{"formula": "bare (0001) face of ruthenium", "case": "reaction Ta(NMe2)5 → C10H29N5Ta* + H* (by C-H scission; Ta(NMe2)5 = pentakis(dimethylamido)tantalum) at a full inhibitor layer of acetylacetone (enol) (bound by Hacac → C5H7O2* + ½ H2; 2.5 per nm²), less one molecule per cell,, A = 1.57 nm², P = 10 Pa", "xc": "transition-state theory on r2SCAN+rVV10", "remark": "not checked against measurements; with estimated vibrations", "log10 of the forward prefactor in s⁻¹ at 250 °C, with the adsorbed state as the initial state": 9.6, "lg(k/s⁻¹) for the reaction starting from the adsorbed state, 250 °C": 4.2}
{"formula": "clean TiN (100) facet", "case": "reaction HBpin → C6H12BO2* + H* (by C-H scission, with the H going to the surface's N; HBpin = pinacolborane), A = 1.16 nm², P = 10 Pa", "xc": "transition-state theory on r2SCAN+rVV10", "remark": "this method missed its lab check on sticking probabilities; with estimated vibrations", "log10 of the forward prefactor in s⁻¹ at 250 °C, with the adsorbed state as the initial state": 14.0, "lg(k/s⁻¹) for the reaction starting from the adsorbed state, 250 °C": 1.1}
{"formula": "bare (110) face of tungsten", "case": "reaction HfCp(NMe2)3 → Hf(C5H5)(NMe2)2* + NMe2* (HfCp(NMe2)3 = (cyclopentadienyl)tris(dimethylamido)hafnium) at a full inhibitor layer of methanethiol (bound by MeSH → CH3S* + ½ H2; 8.1 per nm²), A = 1.48 nm², P = 10 Pa", "xc": "transition-state theory on r2SCAN+rVV10", "remark": "not checked against measurements; a surface atom is drawn up, over an unknown barrier; from a constrained structure, not a true saddle; with estimated vibrations", "log10 of the forward prefactor in s⁻¹ at 250 °C, with the adsorbed state as the initial state": 8.2, "lg(k/s⁻¹) for the reaction starting from the adsorbed state, 250 °C": -46.7}
{"formula": "methylated a-SiO₂ slab modeling SiOCH, bearing 2.8 Si-CH₃ groups and 1.4 OH groups per nm²", "case": "reaction O-H* + Si3H8 → O-SiH2(SiH3)* + SiH4, A = 1.45 nm², P = 10 Pa", "xc": "transition-state theory on r2SCAN+rVV10", "remark": "this method missed its lab check on sticking probabilities; one patch of a glass that a learned potential made; the slab may have a lower form; with estimated vibrations", "log10 of the forward prefactor in s⁻¹ at 250 °C, with the adsorbed state as the initial state": 12.0, "lg(k/s⁻¹) for the reaction starting from the adsorbed state, 250 °C": -4.0}
{"formula": "NH₂/NH-terminated amorphous Si₃N₄ (4.3 NH₂/nm², 4.3 NH/nm²)", "case": "reaction RuCpEt(CO)2 → RuC9H10O2* (in which the surface's Si-N bond parts; RuCpEt(CO)2 = dicarbonyl(cyclopentadienyl)(ethyl)ruthenium) at a full inhibitor layer of acetylacetone (enol) (bound by Hacac + NH2* → C5H7O2* + NH3; 3.4 per nm²), A = 1.16 nm², P = 10 Pa", "xc": "transition-state theory on r2SCAN+rVV10", "remark": "not checked against measurements; from a constrained structure, not a true saddle; its edge-sharing tetrahedra may be unusually reactive; one patch of a glass that a learned potential made; the slab has a lower form; with estimated vibrations", "log10 of the forward prefactor in s⁻¹ at 250 °C, with the adsorbed state as the initial state": 11.4, "lg(k/s⁻¹) for the reaction starting from the adsorbed state, 250 °C": -40.2}
{"formula": "bare (110) face of molybdenum", "case": "reaction Hf(NMe2)4 → C8H23HfN4* + H* (by C-H scission; Hf(NMe2)4 = tetrakis(dimethylamido)hafnium) at a full inhibitor layer of aniline (bound by aniline → C6H6N* + ½ H2; 2.6 per nm²), A = 1.54 nm², P = 10 Pa", "xc": "transition-state theory on r2SCAN+rVV10", "remark": "not checked against measurements; with estimated vibrations", "log10 of the forward prefactor in s⁻¹ at 250 °C, with the adsorbed state as the initial state": 9.1, "lg(k/s⁻¹) for the reaction starting from the adsorbed state, 250 °C": -5.2}
{"formula": "amorphous Al₂O₃ with 7.2 OH/nm²", "case": "reaction O-H* + MoO2Cl2 → O-MoO2Cl* + HCl at a full inhibitor layer of butylphosphonic acid (bound by BuPO3H2 + OH* → PC4H10O3* + H2O; 5.4 per nm²), A = 1.11 nm², P = 10 Pa", "xc": "transition-state theory on r2SCAN+rVV10", "remark": "not checked against measurements; from a constrained structure, not a true saddle; one patch of a glass that a learned potential made; the reference layer relaxed to a lower form; the slab has a lower form; with estimated vibrations", "log10 of the forward prefactor in s⁻¹ at 400 °C, with the adsorbed state as the initial state": 12.4, "lg(k/s⁻¹) for the reaction starting from the adsorbed state, 400 °C": -28.9}